Q: What does r2SCAN give for interstitial B in Ta (P42/mnm) (most stable site, B next to 7 Ta)?
A: The vibrational energy ħω of B in the fixed host (lowest of three modes) is 52 meV, the vibrational energy ħω of B in the fixed host (middle of three modes) is 57 meV and the vibrational energy ħω of B in the fixed host (highest of three modes) is 103 meV.

Task: estimate the r2SCAN result for migration of the B interstitial in ditantalum nitride (P$\bar{3}$1m) (at rest B takes a site of N and pushes that atom out, at the highest saddle for diffusion in three dimensions, B next to 5 Ta, host N displaced off the lattice sites).
Answer: vibrational energy ħω of B in the fixed host (lower of two modes across the path) 38 meV and vibrational energy ħω of B in the fixed host (higher of two modes across the path) 124 meV

Q: What does RPBE give for migration of the B interstitial in nickel (Fm$\bar{3}$m) (ferromagnetic, at the highest saddle for diffusion in three dimensions, B next to 6 Ni)?
A: The vibrational energy ħω of B in the fixed host (lower of two modes across the path) is 47 meV and the vibrational energy ħω of B in the fixed host (higher of two modes across the path) is 118 meV.